When BaSrMnSnO6 (P3m1) is calculated with DFT (PBE), the net moment is 0.3 μB per atom. When Nd2Zr2O7 (Fd-3m) is calculated with DFT (PBEsol), the net moment is 0.5 μB per atom.